Compound, Space group, Method, Surface energy σ [J/m2]
rock-salt MnO(1 0 0) slab, -, r2SCAN+U, 0.80
TlAlTe2(2 1 3) slab, I-42d, DFT (r2SCAN), 0.29
Cr2Se2S(1 0 -2) slab, C2/c, r2SCAN+rVV10, 0.85
Zr3O(01-12) slab, R-3m, DFT-PBEsol, 1.86